compound; space group; method; result
YbGa₄; I4/mmm; r2SCAN; "⟨V_Bader⟩(Yb) 17.9 Å³; ⟨V_Bader⟩(Ga) 19.7 Å³"
Y2CrO6; I-42m; r2SCAN; "⟨V_Bader⟩(Y) 13.1 Å³; ⟨V_Bader⟩(Cr) 7.0 Å³; ⟨V_Bader⟩(O) 14.7 Å³"
sodalite-type Cd₄Al₆O₁₂S; -; r2SCAN; "⟨V_Bader⟩(Cd) 18.9 Å³; ⟨V_Bader⟩(Al) 3.5 Å³; ⟨V_Bader⟩(O) 18.0 Å³; ⟨V_Bader⟩(S) 33.5 Å³"
Mg₈In₂Sn; C2/m; r2SCAN; "⟨V_Bader⟩(Mg) 11.9 Å³; ⟨V_Bader⟩(In) 47.8 Å³; ⟨V_Bader⟩(Sn) 56.7 Å³"
C19H15BINO2; P-1; r2SCAN+rVV10; "⟨V_Bader⟩(C) 11.0 Å³; ⟨V_Bader⟩(H) 6.1 Å³; ⟨V_Bader⟩(B) 2.0 Å³; ⟨V_Bader⟩(O) 18.5 Å³; ⟨V_Bader⟩(N) 14.1 Å³; ⟨V_Bader⟩(I) 46.8 Å³"
SrCu₂AlSe₄; I-42m; r2SCAN; "⟨V_Bader⟩(Sr) 18.9 Å³; ⟨V_Bader⟩(Cu) 16.1 Å³; ⟨V_Bader⟩(Al) 6.0 Å³; ⟨V_Bader⟩(Se) 31.2 Å³"
LaCu₄Ge₂; Cmmm; r2SCAN; "⟨V_Bader⟩(La) 21.4 Å³; ⟨V_Bader⟩(Cu) 13.7 Å³; ⟨V_Bader⟩(Ge) 19.0 Å³"
Li₂AgGe; R-3m; r2SCAN; "⟨V_Bader⟩(Li) 3.6 Å³; ⟨V_Bader⟩(Ag) 26.0 Å³; ⟨V_Bader⟩(Ge) 27.6 Å³"
RbLiBeTe₂; I-4m2; r2SCAN+rVV10; "⟨V_Bader⟩(Rb) 28.4 Å³; ⟨V_Bader⟩(Li) 3.4 Å³; ⟨V_Bader⟩(Be) 3.9 Å³; ⟨V_Bader⟩(Te) 49.5 Å³"
Na3Hg2IrO6; C2/m; r2SCAN; "⟨V_Bader⟩(Na) 8.2 Å³; ⟨V_Bader⟩(Hg) 19.6 Å³; ⟨V_Bader⟩(Ir) 11.2 Å³; ⟨V_Bader⟩(O) 13.5 Å³"
K₃Gd(BO₃)₂; Pnnm; r2SCAN; "⟨V_Bader⟩(K) 19.5 Å³; ⟨V_Bader⟩(Gd) 14.4 Å³; ⟨V_Bader⟩(B) 1.8 Å³; ⟨V_Bader⟩(O) 17.2 Å³"
La₂AuAl₇; P4mm; r2SCAN; "⟨V_Bader⟩(La) 23.4 Å³; ⟨V_Bader⟩(Au) 35.2 Å³; ⟨V_Bader⟩(Al) 18.3 Å³"
C₁₀H₈N₂O₂; C2/c; r2SCAN+rVV10; "⟨V_Bader⟩(C) 10.1 Å³; ⟨V_Bader⟩(H) 5.6 Å³; ⟨V_Bader⟩(O) 14.9 Å³; ⟨V_Bader⟩(N) 9.0 Å³"
RbSr2RuO5; Immm; r2SCAN; "⟨V_Bader⟩(Rb) 23.6 Å³; ⟨V_Bader⟩(Sr) 16.7 Å³; ⟨V_Bader⟩(Ru) 9.8 Å³; ⟨V_Bader⟩(O) 14.3 Å³"
Fr2PbCl6; Fm-3m; r2SCAN+rVV10; "⟨V_Bader⟩(Fr) 40.3 Å³; ⟨V_Bader⟩(Pb) 16.2 Å³; ⟨V_Bader⟩(Cl) 31.8 Å³"
MgSc₂I₆; C2/m; r2SCAN+rVV10; "⟨V_Bader⟩(Mg) 6.4 Å³; ⟨V_Bader⟩(Sc) 13.4 Å³; ⟨V_Bader⟩(I) 45.0 Å³"
CeH₂CP₂O₆; C2/m; r2SCAN+U; "⟨V_Bader⟩(Ce) 15.2 Å³; ⟨V_Bader⟩(H) 5.7 Å³; ⟨V_Bader⟩(C) 12.9 Å³; ⟨V_Bader⟩(P) 3.5 Å³; ⟨V_Bader⟩(O) 15.7 Å³"
Pr₂InGe₂; P4/mbm; r2SCAN; "⟨V_Bader⟩(Pr) 22.5 Å³; ⟨V_Bader⟩(In) 29.3 Å³; ⟨V_Bader⟩(Ge) 26.3 Å³"
Ti8C3N; P63mc; r2SCAN; "⟨V_Bader⟩(Ti) 12.8 Å³; ⟨V_Bader⟩(C) 13.6 Å³; ⟨V_Bader⟩(N) 12.6 Å³"
C₁₂H₁₆Br₂MnN₈; C2/c; r2SCAN+rVV10; "⟨V_Bader⟩(Mn) 11.0 Å³; ⟨V_Bader⟩(C) 11.1 Å³; ⟨V_Bader⟩(N) 13.1 Å³; ⟨V_Bader⟩(H) 5.3 Å³; ⟨V_Bader⟩(Br) 38.7 Å³"
SrLu₂F₈; C2/m; r2SCAN; "⟨V_Bader⟩(Sr) 16.3 Å³; ⟨V_Bader⟩(Lu) 11.1 Å³; ⟨V_Bader⟩(F) 12.7 Å³"
Rb₃TeF₈; I-42m; r2SCAN; "⟨V_Bader⟩(Rb) 27.1 Å³; ⟨V_Bader⟩(Te) 9.8 Å³; ⟨V_Bader⟩(F) 15.1 Å³"
Fr₂NaCoH₆; P-3m1; r2SCAN; "⟨V_Bader⟩(Fr) 46.4 Å³; ⟨V_Bader⟩(Na) 10.0 Å³; ⟨V_Bader⟩(Co) 11.5 Å³; ⟨V_Bader⟩(H) 11.8 Å³"
PrSeF; P4/nmm; r2SCAN; "⟨V_Bader⟩(Pr) 18.1 Å³; ⟨V_Bader⟩(Se) 29.4 Å³; ⟨V_Bader⟩(F) 12.4 Å³"